First-principles data

compound	space group	system	theory	remark	result
Ga₃PAs₂	P6₃mc	-0.8% biaxial strain in the (10-10) plane	PBE	-	V/N 22.8 A^3/atom
ordered Ga₀.₅Al₀.₅As	P3m1	on the lattice of GaAlP2	PBEsol	doubtful	⟨ε∞⟩ 10.45; zero-frequency electronic refractive index (directional average) 3.233
CsCl-type SiRu	Pm-3m	+1.6% biaxial strain in the (001) plane, other dimensions held	AM05	-	minimum optical phonon frequency ω_min at the Γ point (imaginary modes negative) 218.6 cm⁻¹
Hg₇SeSTe₅	Cm	+0.75% biaxial strain in the (001) plane	LDA	-	strain-induced change in total energy 0.835 meV atom⁻¹; average in-plane stress (tensile positive) 0.581 GPa